Simulation summary

Zn2Pb2SeTe3 in R3m by DFT-HSE06 => calculated electronic band gap 1.2 eV